Compound & Symmetry & Functional & Calculated smallest direct band-gap energy Eg,dir [eV] \\
\hline
BaPo & P6₃/mmc, No. 194 & DFT-HSE06 & 2.57 \\